Simulation summary

A C atom (in a molecule with no bond to the surface; bonded to 2 H, C and P) of intact adsorbed BuPO3H2 on amorphous SiO2 with 4.1 Si-CH3 per nm² (coverage 0.69 per nm²) was studied in PBEsol ΔSCF on r2SCAN+rVV10 geometries (remark: not checked against measurements; one small patch, and a learned potential made the glass), where its core-level C 1s binding-energy shift (relative to C bonded to 2 H, C and P in gaseous BuPO3H2) equals -1.14 eV.